Compound & System & Method & Remark & Increase in infrared intensity per cell (equivalent single line of the same height) [km/mol] \\
\hline
Si(110) surface with all other sites capped by H & gain peak (mostly the Ge-H stretch of GeH bonded to Si) in the infrared difference spectrum (after less before, reacting groups only, field normal to the surface, 20 cm-1 line width) of the step GeH3* → GeH* + H2(g) (at two bonded surface atoms (Si-GeH3 and Si-H)), slab model with a cell area of 1.3 nm² & r²SCAN+rVV10 & not checked against measurements; this method's intensities are noisy on Si and Ge, and weak ones by twofold or more; the product may have lower forms & 3.0 \\